## orthorhombic thallium monofluoride (No. 57), isolated sheet, thickness of 2 layers
r2SCAN+rVV10 results
ionization potential: 5.9 eV